* atomic H adsorbed on amorphous Ta2O5 with 4.7 OH per nm², coverage 0.79 per nm²: RPBE-D3//r²SCAN+rVV10 (remark: not checked against measurements; one small patch, and a learned potential made the glass; the surface is metastable, as it has a lower form) E_ads (negative for stable adsorption) -1.54 eV, adsorption energy using one-half the total energy of free H2 as the zero 0.75 eV
* encounter complex in the gas-phase addition reaction of MoO2I2 with NH3 yielding MoO(NH2)(OH)I2, singlet spin state: r²SCAN-D4//ωB97X-D3(BJ) (remark: not checked against measurements) H − H(separated reactants) at 298 K -55.3 kJ/mol